Computed values

When LiMgBi (space group P63mc) is calculated with r²SCAN, the hole effective mass (harmonic mean over directions) is 0.125 m_e.
When Ca₂Sb₂Sr (space group P3̄m1) is calculated with r²SCAN, the elastic modulus C13 is 22.61 GPa, the elastic modulus C33 is 39.91 GPa, the elastic modulus C44 is 25.46 GPa, the Poisson's ratio (Voigt–Reuss–Hill average) is 0.263, the polycrystalline longitudinal elastic wave velocity vl is 3.934 km s⁻¹ and the aggregate shear-wave velocity VS is 2.231 km s⁻¹.
When GePRu₂Sc (space group I4mm) (lattice fixed to that of LaRu₂GeP) is calculated with r²SCAN, the wavenumber of the lowest-lying optical phonon at the Brillouin zone centre (negative if imaginary) is 61.34 cm-1.
When Al₃InP₂Sb₂ (space group Cm) is calculated with HSE, the V/N is 26 Å3/atom.